Calculated properties

At the vdW-DF-C09 level, the (0001) surface of β-Si3N4 (space group P63/m) (7.3 Å film) shows an electron affinity (EA) of 3.99 eV. Measurements on Si3N4 (amorphous) find an electron affinity of 2 eV. According to PBE+D3(BJ), an ultrathin sheet of 1T-HfSe2 (space group P-3m1, No. 164) (number of layers: 2) has an electron affinity (EA) of 5.02 eV. According to PBEsol, the (11-20) surface of CuPt-ordered In2PAs (space group R3m) (8.5 Å film) has an electron affinity (EA) of 4.01 eV. According to r2SCAN+D4, the (010) surface of In2AlGaP4 (space group Cm) (10.1 Å film) has an electron affinity (EA) of 4.21 eV.